With r2SCAN, we obtain for Ba3AlAs3 [Cmce, No. 64] an E_form of -1.28 eV/atom.
With r2SCAN, we obtain for V3BC [Cmcm, No. 63] an E_form of -0.67 eV/atom.
Calculations on AgIO3 [P2_12_12_1, No. 19] with PBEsol, Reuss's bound at 300 K yield a Reuss-averaged bulk modulus at 300 K (PBEsol) of 30.3 GPa.
Calculations on YCrAs2 [R-3m, No. 166] with PBE yield a net magnetization of 0.70 μ_B/atom.
Calculations on Ca4FeO5 [R-3m] (transition: Néel) with r2SCAN+U+rVV10 fit to orders, Monte Carlo yield a T_N (fit to magnetic configurations) of 47 K.
With HSE06, we obtain for LiSmS2 [P-3m1, No. 164] (remark: 4f levels left out) a calculated energy band gap of 2.55 eV.
With r2SCAN, we obtain for ThGeO4 [I4_1/a, No. 88] an E_form of -3.01 eV/atom.
Calculations on PbPdF6 [R-3, No. 148] with r2SCAN+rVV10 yield a bulk modulus B of 30 GPa.